Computed values

Formula & Functional & Total energy change from the initial state [eV] \\
\hline
Si: the Si(001) surface with 4 Cl and 2 Si added, structure 0bda2c & PBEsol & -1.85 \\